| Formula | System | Method | Electron affinity χ [eV] |
|---|---|---|---|
| (311) cubic calcium fluoride surface | 6.5 Å film | PBEsol | 1.81 |